Calculated properties

r²SCAN on r²SCAN+rVV10 geometries gives a C atom (in C3H9Si; bonded to 3 H and Si; C-Si 1.90 Å) of the adsorbed product of the step SiMe3Cl → SiMe3* + Cl* on pristine (0001) facet of α-phase Al$_2$O$_3$ (coverage = 0.73/nm2) (remark: the product may have lower forms) a ground-state q$_{Bader}$(C) of -0.76 e, a C Bader charge (core-hole state, incl. hole charge) of -1.42 e and a Bader electrons gained by the adsorbate upon core-hole creation (overestimates the charge transfer) of 0.12.